{"formula": "AgTaS3", "sg": "Cmcm", "case": "neutral Cu interstitial, 30-atom cell", "xc": "GGA-PBE", "greatest distance moved by any host atom [Å]": 0.181}
{"formula": "molybdenite (MoS2)", "sg": "P63/mmc", "case": "point defect S_i×, 24-atom cell", "xc": "PBE+D3(BJ)", "greatest distance moved by any host atom [Å]": 0.961}
{"formula": "As1 Ge1 P1 Zn1", "sg": "R3m", "case": "point defect Zn_i×, 28-atom cell", "xc": "GGA-PBE", "greatest distance moved by any host atom [Å]": 0.177}
{"formula": "Pt1 Te1", "sg": "R-3m", "case": "point defect Pt_i×, 28-atom cell", "xc": "GGA-PBEsol", "greatest distance moved by any host atom [Å]": 0.118}
{"formula": "Ca1 O2 Zn1", "sg": "P3m1", "case": "point defect Zn_i×, 36-atom cell", "xc": "GGA-PBEsol", "greatest distance moved by any host atom [Å]": 2.096}
{"formula": "As1 K1 Mn1", "sg": "P4/nmm", "case": "point defect O_i×, 24-atom cell", "xc": "GGA-PBEsol", "greatest distance moved by any host atom [Å]": 0.162}
{"formula": "ordered SnS1.5Se0.5", "sg": "P3m1", "case": "point defect Sn_i×, 24-atom cell", "xc": "PBE+D3(BJ)", "greatest distance moved by any host atom [Å]": 0.337}
{"formula": "chalcopyrite BeSiN2", "case": "point defect H_i×, 32-atom cell", "xc": "r²SCAN", "greatest distance moved by any host atom [Å]": 0.622}
{"formula": "SiCO4", "sg": "P2", "case": "neutral O vacancy (site 3 of 6), 36-atom cell", "xc": "GGA-PBEsol", "greatest distance moved by any host atom [Å]": 0.363}
{"formula": "InAl2Sb3", "sg": "I-4m2", "case": "neutral H interstitial, 30-atom cell", "xc": "r²SCAN", "greatest distance moved by any host atom [Å]": 0.613}
{"formula": "Ag1 Al2 Cu1 O4", "sg": "P-6m2", "case": "point defect O_i×, 32-atom cell", "xc": "GGA-PBE", "greatest distance moved by any host atom [Å]": 0.189}
{"formula": "rhombohedral Cr2Se3", "case": "point defect Se_i×, 30-atom cell", "xc": "GGA-PBE", "greatest distance moved by any host atom [Å]": 0.700}